| formula | system | method | remark | ΔE vs. 0.75 CaTiO₃ (perovskite) + 0.25 CaHfO₃ (perovskite) [meV per formula unit] |
|---|---|---|---|---|
| CaTiO₃–CaHfO₃ perovskite superlattice with (111) orientation | alternating layers 3 and 1 cation planes thick, mechanically free | DFT-LDA | not checked against measurements | 49.2 |